DFT results

## Cu2GaInO4 (P-3m1), (11-20) surface, 6.3 Å film
DFT-PBEsol results
average distance from each atom to its closest neighbor: 1.866 Å
geometric slab thickness excluding atomic radii: 5.069 Å
shortest interatomic distance: 1.822 Å

## tetragonal intermetallic Cr<sub>3</sub>MnGaAl(110) surface (P4mm, No. 99), 6.1 Å slab
DFT-PBEsol results
remark: doubtful
average distance from each atom to its closest neighbor: 2.364 Å
geometric slab thickness excluding atomic radii: 4.777 Å
shortest interatomic distance: 2.226 Å

## orthorhombic KLaC<sub>2</sub>O<sub>6</sub>(100) surface (Pmn2<sub>1</sub>, No. 31), 5.1 Å slab
DFT-PBEsol results
average distance from each atom to its closest neighbor: 1.514 Å
geometric slab thickness excluding atomic radii: 4.573 Å
shortest interatomic distance: 1.234 Å

## orthorhombic Ga(100) surface (Cmce, No. 64), 9.1 Å slab
DFT-PBEsol results
average distance from each atom to its closest neighbor: 2.523 Å
geometric slab thickness excluding atomic radii: 6.809 Å
shortest interatomic distance: 2.480 Å